First-principles data

PET-OMat-S (machine-learned potential) gives Ga1 O2 Rb1 (Fd3̄m) ((001) plane strained biaxially by +1%) a strain energy E_s of 0.570 meV per atom and an average of the two in-plane principal stresses (tension taken as positive) of 0.489 GPa.